According to HSE06 hybrid DFT, the orthorhombic Ru$_3$CuAl$_6$(010) surface [Amm2, no. 38] (6.5 Å thick film) has a work function of 4.65 eV.
According to GGA-PBEsol, a Pb$_\text{Ag}$ center in tetragonal ordered Sr$_{0.75}$Ca$_{0.25}$Ag [P4/mmm, no. 123] (1/16 substitution) has a substitution energy of -0.80 eV.
At the DFT-LDA level, the monoclinic Mg$_8$In$_3$(100) surface [C2/m, no. 12] (14.4 Å thick film) shows a density of states within about 0.2 eV of the Fermi level of 0.425 states/eV per atom.
According to HSE06 hybrid DFT, a Vac$_\text{Ti}^{×}$ center in monoclinic Zr$_2$TiMoC$_4$ [C2/m, no. 12] (32-site supercell, all Δμ = 0 relative to the elemental phases) (remark: doubtful: it includes the strain energy of another functional's geometry) has a formation energy of 7.29 eV.